Computed values

r2SCAN+U gives triclinic Ag6Mn5FeF36 in P-1 a bulk elastic modulus of 31 GPa.
r2SCAN+rVV10 gives monoclinic La16Ga8AsN23 in P2 a bulk elastic modulus of 123 GPa.
r2SCAN gives hexagonal CaAs2O6 in P6_3/mcm a bulk elastic modulus of 133 GPa.
r2SCAN predicts that tetragonal Na4HgTe2 in P4/mmm has a bulk elastic modulus of 22 GPa.
r2SCAN gives tetragonal HfTaC2 in I4_1/amd a bulk elastic modulus of 293 GPa.
r2SCAN predicts that orthorhombic Mn3B in Cmcm has a bulk elastic modulus of 112 GPa.
r2SCAN predicts that monoclinic LiCu5Pt6O12 in P2/m has a bulk elastic modulus of 161 GPa.
r2SCAN gives Ta3Nb5GaGe7As8 in Pm a bulk elastic modulus of 153 GPa.